Computed values

Task: estimate the HSE result for Pb substituting for In (7-fold site) in Au5In3 in Cmcm (1 in 12).
Answer: density of states within about 0.4 eV of the Fermi level 0.268 states/eV per atom

Q: What does PET-OMat-S+D3(BJ) (machine-learned potential) give for the point defect Cd_Al in cubic AlSb in Pa3̄ (site fraction 1/16)?
A: The substitution energy is 0.1 eV.

Q: What does r²SCAN give for the neutral point defect v_Mg (next to 4 Mg and 12 Zn) in trigonal Zn₈RuMg₃ in P3m1 (36-atom supercell)?
A: The density of states within about 0.4 eV of the Fermi level is 0.254 states/eV per atom.

Task: estimate the r²SCAN result for the point defect Mg_Bi in cubic BiAgFr₂Cl₆ in Fm3̄m (site fraction 1/4) (remark: doubtful: a reported test of magnetic order or of stability may not show what is said of it).
Answer: substitution energy -1.8 eV

Task: estimate the PET-OMAD-S (machine-learned potential) result for hexagonal Sn₄Sc₃Si in P6̄.
Answer: volume 22 Å³ per atom

Q: What does HSE give for the (001) facet of orthorhombic Cu₃Ni in Pmmn (slab thickness = 4.3 Å)?
A: The density of states within about 0.2 eV of the Fermi level is 0.341 states/eV per atom.

Task: estimate the HSE result for the neutral point defect v_Si in tetragonal Ge₃Si₂C in I4̄m2 (vs. pure elements, 54 atoms/cell) (remark: doubtful: it includes the strain energy of another functional's geometry).
Answer: formation energy 1.5 eV

Task: estimate the r²SCAN result for the point defect As_Se in tetragonal Fe₃MnSe₄ in P4̄2m (site fraction 1/16) (remark: doubtful: it includes the strain energy of another functional's geometry).
Answer: substitution energy 0.7 eV

Task: estimate the HSE result for the (11-20) surface of RbAlPH in P63mc (4.0 Å film).
Answer: calculated smallest direct gap 3.060 eV

Task: estimate the r2SCAN+D3(BJ) result for a sheet of HfTaS2Se2 in Cm (1 layer).
Answer: formation energy -1.3 eV per atom

Q: What does HISS give for monoclinic AlNaSe₂ in C2/m?
A: The calculated widest gap near the Fermi level is 4.026 eV and the calculated gap between filled and empty levels is 4.026 eV.

Q: What does DFT-LDA give for hexagonal Zr₅Si₃N in P6₃/mcm?
A: The density of states within about 0.4 eV of the Fermi level is 0.450 states/eV per atom.

Q: What does r2SCAN-L give for hexagonal Ru₆ScP₄ in P6̄m2?
A: The density of states within about 0.4 eV of the Fermi level is 0.479 states/eV per atom.

Q: What does GGA-PBEsol give for the point defect P_Se in tetragonal MgSe in P4₂/mnm (site fraction 1/16)?
A: The substitution energy is 2.9 eV.

Task: estimate the HISS result for a neutral Ni vacancy in ZrNiCuAl in P-3m1 (32-atom cell).
Answer: density of states within about 0.4 eV of the Fermi level 0.384 states/eV per atom

Task: estimate the r²SCAN result for monoclinic NiMn₅Pd₂Pt₄Fe₄ in P2/m (remark: not the ground state; doubtful: it relaxed to a cell whose proportions differ from the given one's by over 8%).
Answer: formation energy -0.3 eV per atom